| Formula | Symmetry | Case | Theory | Minimum H-Sc bond distance at the defect in the 80-site cell with one k-point [Å] | Minimum F-Sc bond distance at the defect in the 80-site cell with one k-point [Å] | net spin magnetic moment [Bohr magnetons] |
|---|---|---|---|---|---|---|
| cubic Sc2O3 | Ia-3 | F on O's site next to interstitial H, charge -1, C1 symmetry | r²SCAN | 1.956 | 2.183 | 1 |